First-principles data

We ran DFT-r2SCAN on AlCoN2Ti4 (P-6m2, no. 187) (1.5 GPa) and found that its change in volume is -0.798 %.